When the Mg6AuBi2(10-10) surface (P-62m) (6.6-Å-thick slab) is calculated with r²SCAN+SOC (remark: doubtful), the density of states within about 0.2 eV of the Fermi energy is 0.226 states/eV per atom.